{"compound": "hexagonal AlTa₂C", "space_group": "P6₃/mmc", "system": "point defect Sc_Al", "method": "RPBE on r2SCAN geometries", "remark": "not checked against measurements", "solution energy (against bulk Sc and bulk Al) [eV]": 0.71}
{"compound": "hexagonal AlTi₂C", "space_group": "P6₃/mmc", "system": "point defect Beᵢ", "method": "RPBE on r2SCAN geometries", "remark": "not checked against measurements", "solution energy (against bulk Be) [eV]": 0.38}
{"compound": "WN", "space_group": "Pm-3m", "system": "interstitial B, most stable site, B next to 6 W, B taken from B2H6 with release of H2", "method": "PBEsol on rescaled r2SCAN geometries", "remark": "not checked against measurements", "solution energy (without zero-point energy) [eV]": -0.16, "solution energy (with zero-point energy from r2SCAN) [eV]": -0.45}
{"compound": "cobalt interstitial in amorphous MgAl₂O₄", "system": "charge state +1, EF at midgap, averaged over the lowest-energy site of each cell", "method": "DD-PBE0 on r2SCAN geometries", "remark": "not checked against measurements; a learned potential made the glass", "solution energy (against a free Co atom) [eV]": -2.40}
{"compound": "orthorhombic TiSi₂", "space_group": "Fddd", "system": "point defect Sb_Ti, Δμi ≤ 0 and vacancy E_f ≥ 0 as the only bounds on the rich limits, no limits from other compounds", "method": "optB86b-vdW on r2SCAN geometries", "remark": "not checked against measurements", "solution energy (Ti-rich, Sb from bulk Sb) [eV]": 5.19, "solution energy (Si-rich, Sb from bulk Sb) [eV]": 3.54}
{"compound": "cubic TaC", "space_group": "Fm3̄m", "system": "bound S–vacancy pair, with the vacancy on the Ta site,, S in V_Ta (5 Ta, 6 C nearby), displaced host C, solution energy with vacancy formation, μ_S from S₂(g), μ_Ta = elemental Ta", "method": "r²SCAN", "remark": "not checked against measurements", "solution energy (without zero-point energy) [eV]": 5.61, "solution energy (with zero-point energy) [eV]": 5.65}
{"compound": "TiSi", "space_group": "Pnma", "system": "Br trapped at a vacancy of Ti, Br next to 4 Si and 4 Ti, host Si displaced off the lattice sites, including the vacancy's formation, Br taken from HBr with release of H2, removed Ti referred to the pure element", "method": "PBEsol on rescaled r2SCAN geometries", "remark": "not checked against measurements", "solution energy (without zero-point energy) [eV]": 5.20, "solution energy (with zero-point energy from r2SCAN) [eV]": 5.20}
{"compound": "hexagonal TaN", "space_group": "P6̄m2", "system": "point defect Y_Ta", "method": "r²SCAN", "remark": "not checked against measurements", "solution energy (against bulk Y and bulk Ta) [eV]": 1.69}
{"compound": "GeSe in the amorphous state", "system": "one Ar atom, lowest-energy site in one cell, centered 3.42 Å from the nearest atom of the pristine glass, shortest contact Ar–Se 3.55 Å", "method": "r2SCAN on r2SCAN+rVV10 geometries", "remark": "not checked against measurements; a learned potential made the glass", "solution energy (from the free gas, negative if bound) [eV]": -0.03}
{"compound": "tetragonal Ti₂N", "space_group": "P4₂/mnm", "system": "point defect Cd_N, Δμi ≤ 0 and vacancy E_f ≥ 0 as the only bounds on the rich limits, no limits from other compounds", "method": "optB86b-vdW on r2SCAN geometries", "remark": "not checked against measurements", "solution energy (Ti-rich, Cd from bulk Cd) [eV]": 5.18, "solution energy (N-rich, Cd from bulk Cd) [eV]": 9.53}
{"compound": "added rhodium atom in amorphous SiOₓ at x = 1.5", "system": "charge state +2, EF at midgap, averaged over the lowest-energy site of each cell", "method": "r²SCAN", "remark": "not checked against measurements; the glass is a bond-switching model; the glass settled further in some cells; charge or spin leaves the guest in some cells", "solution energy (against bulk Rh) [eV]": 3.90, "solution energy (against a free Rh atom) [eV]": -1.51}
{"compound": "additional calcium atom in an amorphous Si-rich SiN:H matrix with 13 atomic percent hydrogen", "system": "q = 0, ensemble mean over amorphous models, lowest-energy site in each", "method": "r²SCAN", "remark": "not checked against measurements; the glass is a bond-switching model", "solution energy (against bulk Ca) [eV]": -1.12, "solution energy (against a free Ca atom) [eV]": -3.22}
{"compound": "Hf₂Si₂O₅N₂ in the amorphous state", "system": "one N2 molecule, lowest-energy site in one cell, centered 3.06 Å from the nearest atom of the pristine glass, shortest contact N–Hf 2.63 Å", "method": "rev-vdW-DF2 on r2SCAN+rVV10 geometries", "remark": "not checked against measurements; a learned potential made the glass", "solution energy (from the free gas, negative if bound) [eV]": -0.48}
{"compound": "cubic AlSc", "space_group": "Pm3̄m", "system": "point defect Os_Sc", "method": "RPBE on r2SCAN geometries", "remark": "not checked against measurements", "solution energy (against bulk Os and bulk Sc) [eV]": 0.96}
{"compound": "tantalum interstitial in amorphous Ta₄₀W₃₅Si₂₅", "system": "geometry-optimized from the largest cavities, site average", "method": "RPBE on r2SCAN geometries", "remark": "not checked against measurements; a learned potential made the glass; the glass settled further at some sites; an estimate, as the glass settled further at some sites", "solution energy (against bulk Ta) [eV]": 1.19}
{"compound": "cubic TiRu", "space_group": "Pm3̄m", "system": "point defect Y_Ru, Δμi ≤ 0 and vacancy E_f ≥ 0 as the only bounds on the rich limits, no limits from other compounds", "method": "RPBE on r2SCAN geometries", "remark": "not checked against measurements; may not be converged with the cell's size", "solution energy (Ru-rich, Y from bulk Y) [eV]": 4.22, "solution energy (Ti-rich, Y from bulk Y) [eV]": 2.74}